A neutral vacant O site in FeCuO₃ [R3̄] (simulation box of 40 atoms) was studied in r²SCAN+rVV10 (remark: not the ground state), where its net spin moment of the cell equals 26 μB and its largest spin moment on one atom equals 2.945 μB.
Ir substituting for Ca in CaO (1 out of 16) was studied in DFT-LDA, where its net spin moment of the cell equals 1 μB and its largest spin moment on one atom equals 0.700 μB.